gaseous AsH2(NHMe), name: (methylamino)arsine by G0W0@ωB97X-D3(BJ)//ωB97X-D3(BJ) (remark: not checked against measurements) => BE of occupied level 9 (levels counted from the highest, degeneracies grouped) 22.0 eV, BE of occupied level 10 (levels counted from the highest, degeneracies grouped) 27.5 eV